Within PET-OMAD-S (machine-learned potential), Rb₂AuCuS₂ [C2/m] is found to have a lowest ω_opt(Γ) (< 0 if imaginary) of 43.51 1/cm.